Computed values

DFT-HSE06 run on orthorhombic HfAu4Si (No. 65) finished: density of states within about 0.2 eV of the Fermi energy = 0.147 states/eV per atom
DD-r2SCANH run on Li3TaSe2Te2 (Cmm2), +1.5% uniaxial strain along [010], other dimensions held finished: computed E_gap = 3.82 eV